Simulation summary

Crystal	Space group	Case	Functional	Remark	Result
zircon (ZrSiO₄)	-	Si vacancy, total magnetic moment 2 μB for q = 0 and 1 μB for q = -1	DD-r2SCAN	the same atoms are lower as another defect; such values missed their lab check	vertical photoluminescence energy for electron capture at charge 0 3.08 eV; vertical photoionization energy for electron emission from charge state -1 6.19 eV; Eem^vert (h⁺ capture, initial q = -1) 1.49 eV; vertical photoionization energy for hole emission from charge state 0 4.60 eV
InAl3As4	P-43m	Er on In's site, an ordered alloy, with the pure elements as reservoirs	r2SCAN with HSE06 band edges	the guest's 4f shell is frozen; not checked against measurements	defect formation energy with EF halfway between the VBM and CBM -0.84 eV; most stable charge state with the Fermi level at midgap 0.00 e
InF₃(01-12)	-	reaction In* + F* + Htfac(g) → In(tfac)* + HF(g) (tfac = trifluoroacetylacetonate) at a top In atom (originally bonded to 6 F), periodic surface cell, 1.17 nm² in area	ωB97M-V//r2SCAN+rVV10	not checked against measurements	energy of reaction for ligand uptake -0.47 eV
Ge(100)-(2×1), with one SH and one H on each dimer, and every SH on the same side of the row	-	C atom (in C2H5Zn; bonded to 3 H and C) of the adsorbed product of the step S-H* + ZnEt2 → S-ZnEt* + C2H6, coverage 0.78 per nm²	r2SCAN ΔSCF on r2SCAN+rVV10 geometries	not checked against measurements; the product may have lower forms	C 1s BE shift relative to C bonded to 3 H and C in isolated gas-phase DEZ -1.02 eV; initial-state part of the C 1s shift (relative to C bonded to 3 H and C in gaseous ZnEt2) 0.35 eV; final-state C 1s core-level shift contribution relative to the C bonded to 3 H and C in free ZnEt2 molecules -1.37 eV
4H-SiC	P63mc	interstitial Zn, 4H polytype, neutral, 1e20 defects/cm³, averaged over directions	r2SCAN + T-matrix and Boltzmann transport	this method missed its lab check	relative decrease in lattice thermal conductivity κL at 300 K 64 %; defect contribution to the thermal resistivity at 300 K 4.2 m K/kW
the reaction Ru(CH2CHCHCH2)(PhEt)* + O* → Ru(CH2CHCHCH2)* + cyclo[C(CH2CH3)(O)CHCHCHCHCH]* on Ru(0001)	-	PhEt: ethylbenzene	optB88-vdW//rev-vdW-DF2	this method puts whole depositions too far uphill; a bond is so stretched that an adsorbate may be little more than its pieces	energy of reaction with all species adsorbed separately 0.58 eV
clean (-111)-oriented monoclinic HfO₂ surface	-	Cl atom (in Cl4Nb; bonded to Nb) of reacted NbCl5 (split into Cl4Nb (on Hf and O) and Cl (on Hf)), adsorbate coverage of 0.76 per nm²	r2SCAN+rVV10	other products may be lower	d(Cl–Nb) 2.28 Å; height h above the top non-H atom of the adsorbate-free slab 3.4 Å
beta-gallium oxide	-	Zn on the Ga site paired with Fe on the Ga site, charge +2, spin 3, on the Ga site with 4 O at a mean 1.84 Å and the Ga site with 6 O at a mean 2.00 Å, about C1 symmetry, nucleus: Zn with 4 O at 1.89 to 2.00 Å, part of the defect, 3.3 Å from the atom with the most spin	DD-PBE0 on HSE06 geometries	the ground state is unsure	eQV_zz/h (⁶⁷Zn) -23.5 MHz; net unpaired spin inside the atomic Voronoi polyhedron 0.007 electrons
OH/H-terminated Si₀.₅Ge₀.₅(100) (OH on Si and H on Ge in each dimer, alternating sides of the row)	-	etch step (*GeH)(*Si)2Si(OH) + H2O(g) + H2O(g) → (*GeH)(*Si)Si(OH)2 + *SiH + H2O(g) (H2O breaking the Si-Si back bond, with a second H2O as the proton's relay), initial coordination shell of Si: O at 1.66 Å, two Si at 2.35 and 2.36 Å, Ge at 2.47 Å, rupture of the 2.36 Å bond, supercell area 1.22 nm²	HSE06-D3(BJ)//r2SCAN+rVV10 with a ωB97M-V cluster correction	not checked against measurements; one random arrangement of the alloy	co-adsorption energy of the two reactant molecules (negative if bound) -1.23 eV; reaction energy from separated reactants to separated products -0.63 eV; energy change on forming the adsorbed products from the separated reactants -1.26 eV; energy required to desorb the volatile reaction product 0.63 eV
α-cristobalite SiO₂(101) with single silanols (one OH per surface Si) at 4.9 per nm²	-	reaction O-VO(OiPr)2* + H2O + H2O → O-VO(OH)(OiPr)* + iPrOH + H2O (co-reactant's ligand exchange; following O-H* + VO(OiPr)3 → O-VO(OiPr)2* + iPrOH; the grafted V is bonded to one O of the surface), slab model with a 1.63 nm² lateral cell	r2SCAN+rVV10	not checked against measurements	co-adsorption energy of both molecules before reaction, negative if bound -1.38 eV; reaction energy from separated reactants to separated products 0.41 eV; energy of reaction from isolated reactants to isolated products, at the best site identified 0.29 eV; pre-desorption reaction energy, from separated reactants to adsorbed products -0.90 eV; desorption energy E_des of both volatile products 1.31 eV
tetragonal titanium dioxide	P4₂/mnm	rutile structure, shear on the (001) plane in the [010] direction, remaining stresses relaxed to zero	r²SCAN	-	strain along the plane normal under 1.4% shear 0.0 %
tungsten diselenide	-	W PKA, 2H, atom with 6 Se neighbours, 150-atom supercell, 0 K, lattice constants from r2SCAN+rVV10, PKA direction ≈3° from [-1010], 38° from the direction to a bonded neighbour, path passing 1.6 Å from the W atom 2.9 Å along it	r2SCAN molecular dynamics	not checked against measurements	Ed (any lasting lattice damage) 41.0 eV; minimum recoil energy to create a vacancy–interstitial pair of either the recoiling atom or another atom 41.0 eV
CH₃ adsorbed on the Al-terminated Al₃Ti(110) surface pre-covered by 8.6 Br nm⁻²	-	slab area 1.4 × 10⁻¹⁴ cm² per cell	rev-vdW-DF2	the surface itself rearranges; the layer has a lower arrangement that the search missed; may include a further rebuilding of the surface	Bader net charge Q_ads -0.66 e; work function shift upon adsorption -0.14 eV; harmonic ν_max of the adsorbate 3015 cm⁻¹
amorphous InGaZnO4 (cooled at 270 K/ps)	-	O atom (neighbours Zn at 1.93 Å (which has 4 O), In at 2.06 Å (5 O), In at 2.13 Å (6 O)), defect-free, quenched sample 6, 1 eV broadening, energy scale calibrated to ZnO's measured peak	LAK with a full core hole on r2SCAN geometries	such values missed their lab check; a learned potential made the glass	O K-edge absorption onset at a cross section of 0.25 Mb 531.04 eV; spectral centroid Ec of the oxygen K-edge absorption in the range 528 to 548 eV 538.46 eV; energy of the 1st of 2 peaks in the oxygen K-edge X-ray absorption spectrum 533.5 eV; energy of the 2nd of 2 maxima in the oxygen K-edge X-ray absorption spectrum 538.2 eV
an O vacancy with added 2 F near the interface of amorphous Al2O3 on β-Ga2O3(-201)	-	1.1 Å into the β-Ga2O3 from interface 1	r²SCAN	one site in one model; shallow levels aren't counted; includes a wider rearrangement of the stack	stable charge state q for EF at valence-band maximum of β-Ga₂O₃ 2 e; thermodynamically stable charge state with Fermi level at the conduction band edge of β-Ga₂O₃ 0.00 e
ionization of [Ag(C₅H₇O₂)(H₂O)] in water to its conjugate base [Ag(C₅H₇O₂)(OH)]⁻ and H⁺	-	ligand, in any protonation state: acetylacetonate	r2SCAN-D4/SMD//B3LYP-D4 with no outer waters and a literature proton hydration energy	the same calculation in ωB97M-V/SMD missed its lab check; the method's mean absolute error on like measurements is 4.0 log units	pKa (25 °C) 10.8
V_O defect in the vicinity of the interface between Al₂O₃ and the As-terminated (001) surface of In₀.₅Ga₀.₅As	-	3.6 Å into the amorphous Al2O3 from interface 2, the lower As-terminated (001) face of In0.5Ga0.5As against Al2O3, at a site bonded to 3 Al	HSE	one site in one model	total spin magnetic moment (q = 0) 0.00 μB; d(Al–Al), shortest across the vacancy in the 0 charge state 2.69 Å
AlN(0001), with OH on three in four of the top Al atoms and H2O on the rest, after adsorbing 2.0 HCl per nm²	-	1.00 nm² cell	r2SCAN+rVV10	a rebuilt layer, which a real surface needn't reach; the polar slab has an unscreened field; the starting surface has a lower form	mean Bader charge of added H bonded to 1 N 0.41 e; mean H-N bond length for added hydrogen bonded to 1 N 1.032 Å
rhombohedral lanthanum aluminate	-	Fe on the Al site, total magnetic moment 5 μB for q = 0 and 4 μB for q = -1	HSE	such values missed their lab check	emission linewidth at 0 K for electron capture by the 0 charge state 0.52 eV; spectral width of the emission at T = 0 K (h⁺ capture, initial q = -1) 0.53 eV
cubic yttrium oxide	-	interstitial H paired with N on the O site, charge +1, spin 1/2, about C1 symmetry, nucleus: O with 4 Y at 2.25 to 2.34 Å, 3.02 Å from the atom with the most spin	PBEsol on HSE06 geometries	this charge is never the stable one	Fermi contact hyperfine coupling a_iso of ¹⁷O -1.16 MHz; anisotropic ¹⁷O hyperfine coupling constant b (A∥ = a + 2b) -3.54 MHz; eQV_zz/h at the ¹⁷O nucleus -1.15 MHz; net unpaired spin inside the atomic Voronoi polyhedron 0.022 electrons
cubic ruthenium aluminide	Pm-3m	antisite mixing between the sublattices, chemical long-range order 0.51 (1 ordered, 0 random), spin-polarized from a ferromagnetic start	LDA on PBEsol geometries	relaxed without spin	mean absolute value of the on-site magnetic moments mi 0.00 μB; maximum absolute atomic magnetic moment 0.83 μB
β-Si3N4(0001) with 6.0 NH2 and 6.0 NH per nm²	-	band of the scissor of CH2 bonded to two C (2 modes per cell) at the reacting site after the step Ru(chd)(CO)3 → Ru(chd)(CO)2* + CO (chd = 1,3-cyclohexadiene), 1.5 nm² cell	r2SCAN+rVV10	such values missed their lab check in r2SCAN+rVV10; the product may have lower forms	min. harmonic freq. in the band 1489 cm⁻¹; ω_harm (highest mode of the band) 1503 cm⁻¹
vacancy-compensated Eu-doped Pca2₁ HfO₂, Eu on 12.5% of cation sites and vacancies on 3.12% of O sites	-	σ = 0, one Hf₂₈Eu₄O₆₂ SQS supercell, coherent polarization reversal with polar/spacer layer exchange	r²SCAN	the same calculation in r2SCAN+rVV10 missed its lab check; real films switch at far lower fields	Ec (intrinsic, max. path slope, forward) 10.4 MV/cm; backward-switching intrinsic Ec, from the steepest gradient of the energy–polarization path 2.2 MV/cm
reaction Ti(CH3)2Cp2* → Ti(CH3)2(Cp)* + (Cp)* on Si-terminated C54-TiSi2(111) precovered with 8.8 Cl per nm²	-	slab area 1.82 × 10⁻¹⁴ cm² per cell	RPBE//rev-vdW-DF2	the barrier may be far too high, as the path may not begin at the reactant's lowest pose; the surface itself rearranges; counts from the reactant's rearranged layer; the top may be too high, as its layer is in a higher form than the reactant's; may include a further rebuilding of the surface; a lower path may have been missed; only an estimate, as no saddle converged	apparent activation energy relative to the gas-phase reactant 3.14 eV
fluorinated wurtzite ZnO(0001), with 5.6 bridging F per nm²	-	surface F atom (bonded to Si of the adsorbate; 0.7 Å above the adsorbate-free surface's top heavy atom) beside reacted SiMe3Cl (split into C3H9FSi (with F from the slab, with no bond to the surface) and Cl (on Zn)), coverage 0.92 per nm²	HSE06 ΔSCF on r2SCAN+rVV10 geometries	its lab check passed, but had no case like this; the slab has an unscreened polarization field; the slab's own field lowers the top's lines by roughly 0.2 eV against the substrate's; other products may be lower	F 1s binding energy (referenced to the vacuum level of the adsorbate-free surface, calibrated to one measured line) 692.00 eV
V_O with 2 La replacing 2 adjacent Hf near the a-HfO₂/a-SiO₂ interface	-	1.2 Å into the a-HfO₂ from interface 1	TASK	one site in one model; a nearby site is lower; a lower state of another sort isn't counted; the same calculation in HSE06 missed its lab check	Et − Ev (0/-1), a-HfO₂ 3.39 eV
ordered Hf₀.₅Zr₀.₅O₂	Pc	Mg on the Hf site paired with C on the O site, polar orthorhombic phase, Hf and Zr in alternate (001) planes, charge +1, spin 1/2, on the O site with 2 Hf and 1 Zr at a mean 2.11 Å, about C1 symmetry, nucleus: Zr with 7 O at 2.10 to 2.30 Å, 2.98 Å from the atom with the most spin	HSE	this charge is never the stable one; the isotropic part is numerically unsure by about 3 MHz; the isotropic part lacks core polarization	⁹¹Zr principal hyperfine coupling constant of smallest magnitude -18.9 MHz; ⁹¹Zr hyperfine interaction tensor eigenvalue of second-largest magnitude -19.6 MHz; largest-magnitude principal value of the ⁹¹Zr hyperfine tensor -25.3 MHz
amorphous indium gallium oxide with an atomic In:Ga ratio of 2:1	-	O atom (bonded to 3 In and 1 Ga; 3.17 Å from the defect) at interstitial H (charge +1; as a hydroxyl; nearest metals In at 2.6 Å, Ga at 2.6 Å, In at 2.7 Å, In at 2.8 Å and In at 3.5 Å)	r²SCAN	such values missed their lab check; a learned potential made the glass; the sign means little, as η is near 1	¹⁷O quadrupolar coupling constant C_Q 2.06 MHz; asymmetry ηQ of the quadrupole coupling tensor 0.97
CaF2	Fm-3m	interstitial H, charge +1, D2h symmetry, atom: the defect's H, with 2 F and 2 Ca as neighbours	r²SCAN	-	highest local vibrational mode (LVM) frequency with only this atom allowed to move 1647 cm⁻¹; second-highest vibrational wavenumber from the single-atom partial Hessian (all other atoms frozen) 1624 cm⁻¹; lowest principal Einstein frequency of the atom with the rest of the lattice held fixed 980 cm⁻¹
monoclinic zirconia	P2₁/c	interstitial F paired with Nb on the Zr site, charge -2, spin 1, about C1 symmetry, nucleus: Zr with 7 O at 2.03 to 2.30 Å, 3.39 Å from the atom with the most spin	PBEsol on HSE06 geometries	hardly checked against measurements for such a metal; the isotropic part lacks core polarization	⁹¹Zr anisotropic hyperfine coupling constant b (A∥ = a + 2b) 0.23 MHz
the gas-phase dissociative ionization e⁻ + La(NH2)(NMe2)2 → La(NMe2)2 + NH2⁺ + 2 e⁻	-	-	ωB97M-V//ωB97X-D3(BJ)	not checked against measurements	thermodynamic threshold energy at 0 K 15.17 eV
orthorhombic titanium monosilicide	Pnma	vacancy-assisted Au migration, replacing titanium, paired with a titanium vacancy, with b < c < a	optB86b-vdW on r2SCAN geometries	not checked against measurements; activation energies built on it missed their lab check	Em along [010] 3.20 eV; upper bound on the migration barrier for three-dimensional diffusion 3.68 eV; highest transition-state energy among the impurity hops, referenced to the ground-state impurity–vacancy complex 0.79 eV